Simulation summary

| formula | symmetry | case | functional | remark | result | lab value |
|---|---|---|---|---|---|---|
| chalcopyrite ZnSiP₂ | I4̄2d | - | r2SCAN meta-GGA | - | ε∞ (isotropic average) 9.488; long-wavelength index of refraction (isotropic average) 3.080 | electronic permittivity = 9.26 (in the basal plane, 300 K, infrared reflectivity), refractive index = 3.06 (at 900 nm, in the basal plane, 300 K) |
| Nb₃ZrC₂P₂ | P3m1 | - | GGA-PBEsol | - | volume 13.8 Å³ per atom | - |
| Au₆BSn₂ | Fm3̄m | constrained to the Ni₆BSn₂ lattice | HSE06 hybrid DFT | doubtful | electronic density of states near the Fermi level (within about 0.2 eV) 0.286 states/eV per atom | - |
| CuPd₂ | I4/mmm | constrained to the Au₂Cu lattice | r2SCAN meta-GGA | - | electrical resistivity at 300 K 10.3 μΩ-cm | - |